First-principles data

fluorinated α-phase Al<sub>2</sub>O<sub>3</sub>(1-102), 8.2 terminal and 8.2 bridging fluorine atoms per square nanometre, recoil ejection of AlF from the surface, outward-normal kick to the whole AlF group incl. shared ligands, 5 Al-O and 2 F-Al bonds to the surface, Al 3.19 Å below the highest atom, 1.22 nm² cell, 0 K, one trajectory, 21.16 eV recoil, departing fragment = kicked atoms plus ligands that stayed on them, minus any that broke away by r2SCAN molecular dynamics → sum of the atomic-sphere magnetic moments of the departing fragment at 5.82 fs 0.00 Bohr magnetons, sum of the atomic-sphere magnetic moments of the departing fragment at 12.35 fs 0.00 Bohr magnetons, sum of the atomic-sphere magnetic moments of the departing fragment at 20 fs 0.00 Bohr magnetons, sum of the atomic-sphere magnetic moments of the departing fragment at 28.07 fs 0.00 Bohr magnetons, sum of the atomic-sphere magnetic moments of the departing fragment at 37.5 fs 0.00 Bohr magnetons, sum of the atomic-sphere magnetic moments of the departing fragment at 47.71 fs 0.00 Bohr magnetons
initially bare α-quartz SiO2(0001), closed by siloxane bridges, then modified (added HF: 4.9 per nm²), recoil ejection of Si(OH)2 from the surface, kick along the outward normal to the group Si(OH)2 as a whole, which has 2 Si-O bonds to the surface and whose Si lies 1.32 Å below the highest atom, 1.44 nm² cell at 0 K, one trajectory after a recoil of 19.47 eV, the departing fragment being the kicked atoms with any ligands that hung on them, less any that have broken away by r2SCAN molecular dynamics → sum of the atomic-sphere magnetic moments of the departing fragment at 6.94 fs 0.00 Bohr magnetons, sum of the atomic-sphere magnetic moments of the departing fragment at 14.11 fs 0.00 Bohr magnetons, sum of the atomic-sphere magnetic moments of the departing fragment at 23.1 fs 0.00 Bohr magnetons, sum of the atomic-sphere magnetic moments of the departing fragment at 34.56 fs 0.00 Bohr magnetons, sum of the atomic-sphere magnetic moments of the departing fragment at 54.28 fs 0.00 Bohr magnetons, sum of the atomic-sphere magnetic moments of the departing fragment at 81.61 fs 0.00 Bohr magnetons
Ru(0001), with a full layer of H in fcc hollows, recoil ejection of RuH from the surface, outward-normal kick to the whole RuH group incl. shared ligands, 9 Ru-Ru, 2 Ru-H and 2 H-Ru bonds to the surface, Ru 1.04 Å below the highest atom, 1.01 nm² cell, 0 K, single trajectory at 8.631 eV recoil, departing fragment = kicked atoms plus ligands still attached, minus any that broke away by r2SCAN molecular dynamics → sum of the atomic-sphere magnetic moments of the departing fragment at 140.86 fs 3.16 Bohr magnetons, sum of the atomic-sphere magnetic moments of the departing fragment at 187.72 fs 3.37 Bohr magnetons
rearranged form of bare monoclinic HfO2(001), then modified (O replaced by S: 8.5 per nm²), recoil ejection of HfS4 from the surface, kick along the outward normal to the group HfS4 as a whole with ligands that it shared with its neighbours, which has 2 Hf-O and 7 S-Hf bonds to the surface and whose Hf lies 1.38 Å below the highest atom, 1.06 nm² cell at 0 K, one trajectory after a recoil of 17.59 eV, the departing fragment being the kicked atoms with any ligands that hung on them, less any that have broken away by r2SCAN molecular dynamics → sum of the atomic-sphere magnetic moments of the departing fragment at 16.07 fs 0.00 Bohr magnetons, sum of the atomic-sphere magnetic moments of the departing fragment at 35.16 fs 0.00 Bohr magnetons, sum of the atomic-sphere magnetic moments of the departing fragment at 57.25 fs 0.00 Bohr magnetons, sum of the atomic-sphere magnetic moments of the departing fragment at 86.79 fs 0.00 Bohr magnetons, sum of the atomic-sphere magnetic moments of the departing fragment at 119.79 fs 0.00 Bohr magnetons, sum of the atomic-sphere magnetic moments of the departing fragment at 140.79 fs 0.00 Bohr magnetons
initially clean Mo(110) with 10.7 H atoms added per nm², recoil ejection of MoH from the surface, outward-normal kick to the whole MoH group incl. shared ligands, 10 Mo-Mo, 2 Mo-H and 2 H-Mo bonds to the surface, Mo 1.06 Å below the highest atom, 0.84 nm² cell, 0 K, single trajectory at 8.915 eV recoil, departing fragment = kicked atoms plus ligands still attached, minus any that broke away by r2SCAN molecular dynamics → sum of the atomic-sphere magnetic moments of the departing fragment at 132.98 fs 4.45 Bohr magnetons, sum of the atomic-sphere magnetic moments of the departing fragment at 170.59 fs 4.52 Bohr magnetons, sum of the atomic-sphere magnetic moments of the departing fragment at 207.7 fs 4.55 Bohr magnetons
initially clean Si(100)-p(2×2) (asymmetric dimers) with 6.8 HBr/nm² added, recoil ejection of Br from the surface, kick along the outward normal to the Br atom, which has 1 Br-Si bond to the surface and is outermost, 1.18 nm² cell at 0 K, one trajectory after a recoil of 4.076 eV, the departing fragment being the kicked atoms with any ligands that hung on them, less any that have broken away by r2SCAN molecular dynamics (remark: may be off, as the trajectory didn't conserve energy well) → sum of the atomic-sphere magnetic moments of the departing fragment at 18.39 fs 0.00 Bohr magnetons, sum of the atomic-sphere magnetic moments of the departing fragment at 35.99 fs 0.00 Bohr magnetons, sum of the atomic-sphere magnetic moments of the departing fragment at 57.99 fs 0.00 Bohr magnetons, sum of the atomic-sphere magnetic moments of the departing fragment at 88.79 fs 0.00 Bohr magnetons, sum of the atomic-sphere magnetic moments of the departing fragment at 126.19 fs 0.00 Bohr magnetons, sum of the atomic-sphere magnetic moments of the departing fragment at 394.59 fs 0.08 Bohr magnetons
β-Si<sub>3</sub>N<sub>4</sub>(0001) functionalized with 6.0 F/nm² and 6.0 NH/nm², recoil ejection of SiF from the surface, 21.86 eV recoil of SiF as a whole along the outward surface normal, 3 Si-N bonds to the surface, Si 1.28 Å below the highest atom, 1.50 nm² cell, 0 K, single trajectory, departing fragment = kicked atoms plus any ligands still attached, minus any atoms that broke away by r2SCAN molecular dynamics → sum of the atomic-sphere magnetic moments of the departing fragment at 5.73 fs 0.00 Bohr magnetons, sum of the atomic-sphere magnetic moments of the departing fragment at 11.63 fs 0.00 Bohr magnetons, sum of the atomic-sphere magnetic moments of the departing fragment at 19.05 fs 0.17 Bohr magnetons, sum of the atomic-sphere magnetic moments of the departing fragment at 27.44 fs 0.22 Bohr magnetons, sum of the atomic-sphere magnetic moments of the departing fragment at 37.19 fs 0.05 Bohr magnetons, sum of the atomic-sphere magnetic moments of the departing fragment at 52.19 fs 0.14 Bohr magnetons
initially bare W(110), then modified (added O: 1.2 per nm²), recoil ejection of WO from the surface, kick along the outward normal to the group WO as a whole with ligands that it shared with its neighbours, which has 10 W-W and 2 O-W bonds to the surface and whose W lies 1.16 Å below the highest atom, 0.85 nm² cell at 0 K, one trajectory after a recoil of 11.56 eV, the departing fragment being the kicked atoms with any ligands that hung on them, less any that have broken away by r2SCAN molecular dynamics → sum of the atomic-sphere magnetic moments of the departing fragment at 192.46 fs 4.33 Bohr magnetons, sum of the atomic-sphere magnetic moments of the departing fragment at 267.45 fs 4.49 Bohr magnetons, sum of the atomic-sphere magnetic moments of the departing fragment at 366.45 fs 4.52 Bohr magnetons
HCl-dosed clean amorphous InGaZnO<sub>4</sub>, 6.0 HCl/nm², recoil ejection of ZnCl from the surface, ZnCl given 4.814 eV along the outward surface normal as one unit, bound by 1 Zn-O and 2 Zn-Cl bonds, Zn 1.76 Å beneath the top atom, 1.16 nm² cell, T = 0 K, one MD run, leaving fragment counted as the kicked atoms and any ligands that stayed on them, without those that detached by r2SCAN molecular dynamics (remark: may be off, as the trajectory didn't conserve energy well; a learned potential made the glass) → sum of the atomic-sphere magnetic moments of the departing fragment at 17.8 fs 0.00 Bohr magnetons, sum of the atomic-sphere magnetic moments of the departing fragment at 35.8 fs 0.00 Bohr magnetons, sum of the atomic-sphere magnetic moments of the departing fragment at 55.3 fs 0.00 Bohr magnetons, sum of the atomic-sphere magnetic moments of the departing fragment at 79.3 fs 0.00 Bohr magnetons, sum of the atomic-sphere magnetic moments of the departing fragment at 106.3 fs 0.00 Bohr magnetons, sum of the atomic-sphere magnetic moments of the departing fragment at 139.3 fs 0.00 Bohr magnetons